a shorted capacitor of polar (Pca21) Hf0.5Zr0.5O2 (001) between Ta-ended TaN(111) electrodes, 8 cation planes thick, ordered alloy, rock-salt TaN strained to fit the film, abrupt single-domain model, polarization counted from cubic fluorite, with 1/2 N added for each outermost cation at its top interface, polarized toward the top interface, planes counted from the interface that the polarization points away from by r2SCAN+rVV10 (remark: not checked against measurements; an electrode reconstructed; the film became distorted at an interface) -> avg. cation Bader charge, cation plane no. 1 2.29 e, avg. cation Bader charge, cation plane no. 2 2.66 e, avg. cation Bader charge, cation plane no. 3 2.67 e, avg. cation Bader charge, cation plane no. 4 2.67 e, avg. cation Bader charge, cation plane no. 5 2.67 e, avg. cation Bader charge, cation plane no. 6 2.61 e
short-circuited Mo(110)/wurtzite ZnO(0001)/Mo(110) capacitor, 8 cation planes thick, bcc Mo strained to fit the film, single domain, planes counted from the interface that the polarization points away from by r2SCAN+rVV10 (remark: not checked against measurements; an interface reacted) -> avg. cation Bader charge, cation plane no. 1 0.95 e, avg. cation Bader charge, cation plane no. 2 1.26 e, avg. cation Bader charge, cation plane no. 3 1.26 e, avg. cation Bader charge, cation plane no. 4 1.26 e, avg. cation Bader charge, cation plane no. 5 1.26 e, avg. cation Bader charge, cation plane no. 6 1.26 e
a shorted capacitor of wurtzite ZnO (0001) between MoSi2(110) electrodes, 8 cation planes thick, tetragonal MoSi2 strained to fit the film, abrupt single-domain model, planes counted from the interface that the polarization points away from by r2SCAN+rVV10 (remark: not checked against measurements; the electrode is strained by up to 5.6%) -> avg. cation Bader charge, cation plane no. 1 1.24 e, avg. cation Bader charge, cation plane no. 2 1.26 e, avg. cation Bader charge, cation plane no. 3 1.26 e, avg. cation Bader charge, cation plane no. 4 1.27 e, avg. cation Bader charge, cation plane no. 5 1.27 e, avg. cation Bader charge, cation plane no. 6 1.27 e
shorted metal-ferroelectric-metal structure of Pca2_1 Hf0.5Zr0.5O2(001) with O-terminated RuO2(100) as top and bottom electrodes, 8 cation planes thick, ordered alloy, rutile RuO2 strained to fit the film, abrupt single-domain model, polarization counted from cubic fluorite, with 1/2 O removed and 1/2 N added for each outermost cation at its top interface, polarized toward the top interface, planes counted from the interface that the polarization points away from by r2SCAN+rVV10 (remark: not checked against measurements; an electrode reconstructed; the film became distorted at an interface) -> avg. cation Bader charge, cation plane no. 1 2.65 e, avg. cation Bader charge, cation plane no. 2 2.67 e, avg. cation Bader charge, cation plane no. 3 2.68 e, avg. cation Bader charge, cation plane no. 4 2.67 e, avg. cation Bader charge, cation plane no. 5 2.67 e, avg. cation Bader charge, cation plane no. 6 2.67 e
short-circuited Pt(111)/wurtzite Al0.67Sc0.33N(0001)/Pt(111) capacitor, 8 cation planes thick, ordered alloy with zigzag chains of the rarer cation, fcc Pt strained to fit the film, abrupt single-domain model, with Mo in place of the metal of the electrode's first plane at its top interface, polarized away from the top interface, planes counted from the interface that the polarization points away from by r2SCAN+rVV10 (remark: not checked against measurements; an electrode reconstructed) -> avg. cation Bader charge, cation plane no. 1 2.17 e, avg. cation Bader charge, cation plane no. 2 2.23 e, avg. cation Bader charge, cation plane no. 3 2.23 e, avg. cation Bader charge, cation plane no. 4 2.23 e, avg. cation Bader charge, cation plane no. 5 2.22 e, avg. cation Bader charge, cation plane no. 6 2.23 e
shorted metal-ferroelectric-metal structure of Pca2_1 Hf0.5Zr0.5O2(001) with N-terminated HfN(111) as top and bottom electrodes, 8-cation-plane film, ordered alloy, HfN (rock salt) strained in-plane to the film, abrupt interfaces, single domain, P referenced to cubic fluorite, plane 1 at the interface P points away from by r2SCAN+rVV10 (remark: not checked against measurements; the electrode is strained by up to 5.3%; an electrode reconstructed) -> avg. cation Bader charge, cation plane no. 1 2.62 e, avg. cation Bader charge, cation plane no. 2 2.67 e, avg. cation Bader charge, cation plane no. 3 2.67 e, avg. cation Bader charge, cation plane no. 4 2.67 e, avg. cation Bader charge, cation plane no. 5 2.67 e, avg. cation Bader charge, cation plane no. 6 2.67 e
TiN/Al0.67Sc0.33N/TiN stack in short circuit ((0001)-oriented wurtzite film, Ti-terminated (111) electrodes), 8 cation planes thick, ordered alloy with zigzag chains of the rarer cation, rock-salt TiN strained to fit the film, abrupt single-domain model, with Nb in place of the metal of the electrode's first plane at its top interface, polarized toward the top interface, planes counted from the interface that the polarization points away from by r2SCAN+rVV10 (remark: not checked against measurements; the electrode is strained by up to 5.6%) -> avg. cation Bader charge, cation plane no. 1 2.14 e, avg. cation Bader charge, cation plane no. 2 2.23 e, avg. cation Bader charge, cation plane no. 3 2.23 e, avg. cation Bader charge, cation plane no. 4 2.23 e, avg. cation Bader charge, cation plane no. 5 2.23 e, avg. cation Bader charge, cation plane no. 6 2.23 e
a shorted capacitor of wurtzite ZnO (0001) between Mo-ended MoN(0001) electrodes, 8 cation planes thick, NiAs-type MoN strained to fit the film, single domain, planes counted from the interface that the polarization points away from by r2SCAN+rVV10 (remark: not checked against measurements; an interface reacted) -> avg. cation Bader charge, cation plane no. 1 0.82 e, avg. cation Bader charge, cation plane no. 2 1.24 e, avg. cation Bader charge, cation plane no. 3 1.26 e, avg. cation Bader charge, cation plane no. 4 1.26 e, avg. cation Bader charge, cation plane no. 5 1.26 e, avg. cation Bader charge, cation plane no. 6 1.25 e
a shorted capacitor of polar (Pca21) Hf0.5Zr0.5O2 (001) between RuAl(110) electrodes, 8 cation planes thick, ordered alloy, CsCl-type RuAl strained to fit the film, abrupt single-domain model, polarization counted from cubic fluorite, with 1/2 O added for each outermost cation at its top interface, polarized toward the top interface, planes counted from the interface that the polarization points away from by r2SCAN+rVV10 (remark: not checked against measurements) -> avg. cation Bader charge, cation plane no. 1 2.49 e, avg. cation Bader charge, cation plane no. 2 2.67 e, avg. cation Bader charge, cation plane no. 3 2.67 e, avg. cation Bader charge, cation plane no. 4 2.67 e, avg. cation Bader charge, cation plane no. 5 2.67 e, avg. cation Bader charge, cation plane no. 6 2.67 e
(001)-oriented polar orthorhombic Hf0.5Zr0.5O2 (space group Pca2_1) between short-circuited (110)-oriented molybdenum electrodes, 8 cation planes thick, ordered alloy, bcc Mo strained to fit the film, abrupt single-domain model, polarization counted from cubic fluorite, with Ta in place of the metal of the electrode's first plane at its top interface, polarized toward the top interface, planes counted from the interface that the polarization points away from by r2SCAN+rVV10 (remark: not checked against measurements) -> avg. cation Bader charge, cation plane no. 1 2.44 e, avg. cation Bader charge, cation plane no. 2 2.67 e, avg. cation Bader charge, cation plane no. 3 2.67 e, avg. cation Bader charge, cation plane no. 4 2.67 e, avg. cation Bader charge, cation plane no. 5 2.67 e, avg. cation Bader charge, cation plane no. 6 2.67 e
wurtzite-phase ZnO(0001) film with top and bottom NiAl(110) electrodes shorted together, 8 cation monolayers, CsCl-structured NiAl epitaxially strained to the film, atomically sharp interfaces, single domain, layers counted from the interface P points away from by r2SCAN+rVV10 (remark: not checked against measurements) -> avg. cation Bader charge, cation plane no. 1 1.21 e, avg. cation Bader charge, cation plane no. 2 1.26 e, avg. cation Bader charge, cation plane no. 3 1.26 e, avg. cation Bader charge, cation plane no. 4 1.26 e, avg. cation Bader charge, cation plane no. 5 1.27 e, avg. cation Bader charge, cation plane no. 6 1.27 e
t-KNbO3(001) (space group P4mm) between Ni-terminated NiAl(001) electrodes in short circuit, 16 cation planes thick, ending in NbO2 below and KO above, CsCl-type NiAl strained to fit the film, abrupt single-domain model, polarized toward the top interface, reached by spontaneous reversal from the opposite polarity, planes counted from the interface that the polarization points away from by r2SCAN+rVV10 (remark: not checked against measurements) -> avg. cation Bader charge, cation plane no. 1 2.57 e, avg. cation Bader charge, cation plane no. 2 0.83 e, avg. cation Bader charge, cation plane no. 3 2.84 e, avg. cation Bader charge, cation plane no. 4 0.83 e, avg. cation Bader charge, cation plane no. 5 2.85 e, avg. cation Bader charge, cation plane no. 6 0.83 e
a shorted capacitor of wurtzite Zn0.67Mg0.33O (0001) between N-ended WN(0001) electrodes, 8 cation planes thick, ordered alloy with zigzag chains of the rarer cation, NiAs-type WN strained to fit the film, abrupt single-domain model, planes counted from the interface that the polarization points away from by r2SCAN+rVV10 (remark: not checked against measurements; an electrode reconstructed) -> avg. cation Bader charge, cation plane no. 1 1.45 e, avg. cation Bader charge, cation plane no. 2 1.43 e, avg. cation Bader charge, cation plane no. 3 1.41 e, avg. cation Bader charge, cation plane no. 4 1.41 e, avg. cation Bader charge, cation plane no. 5 1.41 e, avg. cation Bader charge, cation plane no. 6 1.41 e
a shorted capacitor of polar (Pca21) Hf0.5Zr0.5O2 (001) between W(110) electrodes, 8 cation planes thick, ordered alloy, bcc W strained to fit the film, abrupt single-domain model, polarization counted from cubic fluorite, with Sr in place of all the outermost cations and 1 O removed for each outermost cation at its top interface, polarized away from the top interface, planes counted from the interface that the polarization points away from by r2SCAN+rVV10 (remark: not checked against measurements) -> avg. cation Bader charge, cation plane no. 1 1.54 e, avg. cation Bader charge, cation plane no. 2 2.59 e, avg. cation Bader charge, cation plane no. 3 2.66 e, avg. cation Bader charge, cation plane no. 4 2.67 e, avg. cation Bader charge, cation plane no. 5 2.67 e, avg. cation Bader charge, cation plane no. 6 2.67 e
(001)-oriented polar orthorhombic ZrO2 (space group Pca2_1) between short-circuited (110)-oriented tungsten electrodes, 8 cation planes thick, bcc W strained to fit the film, abrupt single-domain model, polarization counted from cubic fluorite, polarized from bottom to top, with one O moved from the film's outermost layer into the electrode at the top interface, one per 80 Å², neutral cell, planes counted from the interface that the polarization points away from by r2SCAN+rVV10 (remark: not checked against measurements) -> avg. cation Bader charge, cation plane no. 1 2.46 e, avg. cation Bader charge, cation plane no. 2 2.68 e, avg. cation Bader charge, cation plane no. 3 2.68 e, avg. cation Bader charge, cation plane no. 4 2.68 e, avg. cation Bader charge, cation plane no. 5 2.68 e, avg. cation Bader charge, cation plane no. 6 2.68 e
a shorted capacitor of wurtzite Al0.86Sc0.14N (0001) between Co(0001) electrodes, 8 cation planes thick, ordered alloy with zigzag chains of the rarer cation, hcp Co strained to fit the film, abrupt single-domain model, planes counted from the interface that the polarization points away from by r2SCAN+rVV10 (remark: not checked against measurements; an electrode reconstructed) -> avg. cation Bader charge, cation plane no. 1 2.31 e, avg. cation Bader charge, cation plane no. 2 2.33 e, avg. cation Bader charge, cation plane no. 3 2.33 e, avg. cation Bader charge, cation plane no. 4 2.33 e, avg. cation Bader charge, cation plane no. 5 2.33 e, avg. cation Bader charge, cation plane no. 6 2.33 e
short-circuited Ir/o-Hf0.5Zr0.5O2/Ir heterostructure (polar Pca2_1 phase, all layers (111)-oriented), 6 cation planes thick, ordered alloy, fcc Ir strained to fit the film, abrupt single-domain model, polarization counted from cubic fluorite, polarized from bottom to top, with one O vacancy just under cation plane 3 from the bottom (by its place in the cubic fluorite), on a site that is fourfold in the bulk, one per 45 Å², neutral cell, planes counted from the interface that the polarization points away from by r2SCAN+rVV10 (remark: not checked against measurements) -> avg. cation Bader charge, cation plane no. 1 2.57 e, avg. cation Bader charge, cation plane no. 2 2.66 e, avg. cation Bader charge, cation plane no. 3 2.65 e, avg. cation Bader charge, cation plane no. 4 2.66 e, avg. cation Bader charge, cation plane no. 5 2.67 e, avg. cation Bader charge, cation plane no. 6 2.53 e
a shorted capacitor of monoclinic (P21/c) ZrO2 (001) between O-ended RuO2(100) electrodes, 8 cation planes thick, clamped to the polar phase's lattice, twofold axis a along the polar phase's long axis, rutile RuO2 strained to fit the film, abrupt single-domain model, planes counted from an interface, mean of both sides by r2SCAN+rVV10 (remark: not checked against measurements; an electrode reconstructed) -> avg. cation Bader charge, cation plane no. 1 2.64 e, avg. cation Bader charge, cation plane no. 2 2.67 e, avg. cation Bader charge, cation plane no. 3 2.67 e, avg. cation Bader charge, cation plane no. 4 2.67 e